| Crystal | Symmetry | System | Method | Result |
|---|---|---|---|---|
| Ru2Al3 | I4/mmm | -1.5% biaxial strain in the (001) plane, other dimensions held | revTPSS | theoretical bandgap energy 0.0 eV |
| Al2NiRu4Ti | R-3m | - | r2SCAN+rVV10 | electronic density of states near the Fermi level (within about 0.2 eV) 0.592 states/eV per atom |